DFT results

RPBE//rev-vdW-DF2 gives NO overlayer on Ti$_{5}$Si$_{3}$(0001) with both Si and Ti exposed (A = 1.44 nm²) (remark: not checked against measurements) a mean adsorption energy per adsorbate (negative if bound) (2.1 per nm²) of -3.58 eV, a mean adsorption energy per adsorbate (negative if bound) (2.8 per nm²) of -3.18 eV and a mean adsorption energy per adsorbate (negative if bound) (3.5 per nm²) of -2.90 eV.